Calculated properties

When PdTi4S8 (space group F-43m) is calculated with DFT-r2SCAN, the mean Bader basin volume V_Bader of Pd is 19.6 Å^3, the mean Bader basin volume V_Bader of Ti is 9.0 Å^3 and the mean Bader basin volume V_Bader of S is 24.5 Å^3.
When YSb2 (space group C2/m) is calculated with r²SCAN+rVV10, the mean Bader basin volume V_Bader of Y is 16.8 Å^3 and the mean Bader basin volume V_Bader of Sb is 32.9 Å^3.
We ran r²SCAN+rVV10 on Tl3Pb2NpS6 (space group C2/m) and found that its mean Bader basin volume V_Bader of Tl is 30.0 Å^3, its mean Bader basin volume V_Bader of Pb is 24.4 Å^3, its mean Bader basin volume V_Bader of Np is 18.4 Å^3 and its mean Bader basin volume V_Bader of S is 27.9 Å^3.
When Sr2ZnO3 (space group Pnma) is calculated with DFT-r2SCAN, the mean Bader basin volume V_Bader of Sr is 16.3 Å^3, the mean Bader basin volume V_Bader of Zn is 10.4 Å^3 and the mean Bader basin volume V_Bader of O is 14.9 Å^3.
We ran DFT-r2SCAN on Sc4Rh2Pd (space group R-3m) and found that its mean Bader basin volume V_Bader of Sc is 11.8 Å^3, its mean Bader basin volume V_Bader of Rh is 31.1 Å^3 and its mean Bader basin volume V_Bader of Pd is 22.7 Å^3.
We ran DFT-r2SCAN on FeB2 (space group P63/mmc) and found that its mean Bader basin volume V_Bader of Fe is 9.1 Å^3 and its mean Bader basin volume V_Bader of B is 6.8 Å^3.
We ran DFT-r2SCAN on HfTiO4 (space group P-1) and found that its mean Bader basin volume V_Bader of Hf is 9.9 Å^3, its mean Bader basin volume V_Bader of Ti is 7.0 Å^3 and its mean Bader basin volume V_Bader of O is 12.1 Å^3.
We ran DFT-r2SCAN on CaZrS3 (space group Pnma) and found that its mean Bader basin volume V_Bader of Ca is 13.0 Å^3, its mean Bader basin volume V_Bader of Zr is 12.7 Å^3 and its mean Bader basin volume V_Bader of S is 26.2 Å^3.
When Ge4SeS3 (space group P-1) is calculated with r²SCAN+rVV10, the mean Bader basin volume V_Bader of Ge is 18.7 Å^3, the mean Bader basin volume V_Bader of Se is 26.4 Å^3 and the mean Bader basin volume V_Bader of S is 24.3 Å^3.
We ran DFT-r2SCAN on Ba3SrPd (space group Pm-3m) and found that its mean Bader basin volume V_Bader of Ba is 43.1 Å^3, its mean Bader basin volume V_Bader of Sr is 87.9 Å^3 and its mean Bader basin volume V_Bader of Pd is 45.2 Å^3.
We ran DFT-r2SCAN on HfNbMnCo (space group F-43m) and found that its mean Bader basin volume V_Bader of Hf is 13.4 Å^3, its mean Bader basin volume V_Bader of Nb is 15.2 Å^3, its mean Bader basin volume V_Bader of Mn is 15.9 Å^3 and its mean Bader basin volume V_Bader of Co is 15.4 Å^3.
We ran DFT-r2SCAN on Mo4Co3 (space group P6/mmm) and found that its mean Bader basin volume V_Bader of Mo is 14.8 Å^3 and its mean Bader basin volume V_Bader of Co is 11.7 Å^3.
When Ca2GaSi3 (space group Imm2) is calculated with DFT-r2SCAN, the mean Bader basin volume V_Bader of Ca is 13.9 Å^3, the mean Bader basin volume V_Bader of Ga is 23.1 Å^3 and the mean Bader basin volume V_Bader of Si is 24.4 Å^3.
We ran DFT-r2SCAN on SrCo2Ga (space group P6_3/mmc) and found that its mean Bader basin volume V_Bader of Sr is 21.9 Å^3, its mean Bader basin volume V_Bader of Co is 18.9 Å^3 and its mean Bader basin volume V_Bader of Ga is 21.5 Å^3.
We ran DFT-r2SCAN on NbCrB (space group Pnma) and found that its mean Bader basin volume V_Bader of Nb is 12.8 Å^3, its mean Bader basin volume V_Bader of Cr is 10.5 Å^3 and its mean Bader basin volume V_Bader of B is 11.0 Å^3.
We ran r²SCAN+rVV10 on CsNaHgSe2 (space group Cmme) and found that its mean Bader basin volume V_Bader of Cs is 39.6 Å^3, its mean Bader basin volume V_Bader of Na is 10.0 Å^3, its mean Bader basin volume V_Bader of Hg is 29.6 Å^3 and its mean Bader basin volume V_Bader of Se is 41.4 Å^3.
When Tl2ZrTe3 (space group P2_1/m) is calculated with r²SCAN+rVV10, the mean Bader basin volume V_Bader of Tl is 31.4 Å^3, the mean Bader basin volume V_Bader of Zr is 15.7 Å^3 and the mean Bader basin volume V_Bader of Te is 40.0 Å^3.
When C6H14AgClN2O4 (space group P2_1/m) is calculated with r²SCAN+rVV10, the mean Bader basin volume V_Bader of Ag is 23.5 Å^3, the mean Bader basin volume V_Bader of C is 7.5 Å^3, the mean Bader basin volume V_Bader of O is 16.5 Å^3, the mean Bader basin volume V_Bader of N is 12.6 Å^3, the mean Bader basin volume V_Bader of H is 5.3 Å^3 and the mean Bader basin volume V_Bader of Cl is 5.4 Å^3.
We ran r²SCAN+U on TlAgPuBr5 (space group C2/c) and found that its mean Bader basin volume V_Bader of Tl is 35.1 Å^3, its mean Bader basin volume V_Bader of Ag is 24.8 Å^3, its mean Bader basin volume V_Bader of Pu is 21.8 Å^3 and its mean Bader basin volume V_Bader of Br is 40.2 Å^3.
We ran DFT-r2SCAN on MgMn2Se3 (space group Immm) and found that its mean Bader basin volume V_Bader of Mg is 6.1 Å^3, its mean Bader basin volume V_Bader of Mn is 12.4 Å^3 and its mean Bader basin volume V_Bader of Se is 30.0 Å^3.
We ran r²SCAN+U on Ba2PuO5(OH) (space group P1) and found that its mean Bader basin volume V_Bader of Ba is 24.5 Å^3, its mean Bader basin volume V_Bader of Pu is 12.8 Å^3, its mean Bader basin volume V_Bader of O is 16.0 Å^3 and its mean Bader basin volume V_Bader of H is 2.6 Å^3.
When K2Mn(PO4)2 (space group P-3) is calculated with r²SCAN+U, the mean Bader basin volume V_Bader of K is 19.5 Å^3, the mean Bader basin volume V_Bader of Mn is 6.6 Å^3, the mean Bader basin volume V_Bader of P is 2.8 Å^3 and the mean Bader basin volume V_Bader of O is 15.0 Å^3.
When RbPu(CO3)2 (space group C2/c) is calculated with r²SCAN+U, the mean Bader basin volume V_Bader of Rb is 25.6 Å^3, the mean Bader basin volume V_Bader of Pu is 18.2 Å^3, the mean Bader basin volume V_Bader of C is 3.2 Å^3 and the mean Bader basin volume V_Bader of O is 15.9 Å^3.
We ran DFT-r2SCAN on Sc2GaSi (space group Amm2) and found that its mean Bader basin volume V_Bader of Sc is 12.2 Å^3, its mean Bader basin volume V_Bader of Ga is 24.9 Å^3 and its mean Bader basin volume V_Bader of Si is 26.7 Å^3.
When Li2RhCl6 (space group P2_1/c) is calculated with DFT-r2SCAN, the mean Bader basin volume V_Bader of Li is 4.0 Å^3, the mean Bader basin volume V_Bader of Rh is 12.6 Å^3 and the mean Bader basin volume V_Bader of Cl is 29.1 Å^3.
We ran DFT-r2SCAN on Cu2PdTe2Se (space group C2/m) and found that its mean Bader basin volume V_Bader of Cu is 14.4 Å^3, its mean Bader basin volume V_Bader of Pd is 17.7 Å^3, its mean Bader basin volume V_Bader of Te is 32.2 Å^3 and its mean Bader basin volume V_Bader of Se is 27.3 Å^3.
We ran DFT-r2SCAN on ThCr2Si2-type TlCo2Se2 and found that its mean Bader basin volume V_Bader of Tl is 28.4 Å^3, its mean Bader basin volume V_Bader of Co is 12.5 Å^3 and its mean Bader basin volume V_Bader of Se is 25.7 Å^3.
When Sr5GeSb2 (space group Pnma) is calculated with r²SCAN+rVV10, the mean Bader basin volume V_Bader of Sr is 23.0 Å^3, the mean Bader basin volume V_Bader of Ge is 52.6 Å^3 and the mean Bader basin volume V_Bader of Sb is 58.2 Å^3.
When Y5In3 (space group Cmmm) is calculated with DFT-r2SCAN, the mean Bader basin volume V_Bader of Y is 20.7 Å^3 and the mean Bader basin volume V_Bader of In is 41.0 Å^3.
When AgGe2AsS6 (space group C2/c) is calculated with DFT-r2SCAN, the mean Bader basin volume V_Bader of Ag is 19.6 Å^3, the mean Bader basin volume V_Bader of Ge is 13.2 Å^3, the mean Bader basin volume V_Bader of As is 20.1 Å^3 and the mean Bader basin volume V_Bader of S is 26.3 Å^3.
When In15SnO24 (space group C2) is calculated with DFT-r2SCAN, the mean Bader basin volume V_Bader of In is 12.5 Å^3, the mean Bader basin volume V_Bader of Sn is 11.1 Å^3 and the mean Bader basin volume V_Bader of O is 13.7 Å^3.
We ran DFT-r2SCAN on V2NiPt3 (space group Pmm2) and found that its mean Bader basin volume V_Bader of V is 9.3 Å^3, its mean Bader basin volume V_Bader of Ni is 11.4 Å^3 and its mean Bader basin volume V_Bader of Pt is 17.4 Å^3.